DFT results

TaNi4Ga (C2/m), (010) surface, 7.8 Å thin film by r2SCAN+rVV10 (remark: doubtful: it includes the strain energy of another functional's geometry) → surface energy per unit area 2.87 J/m²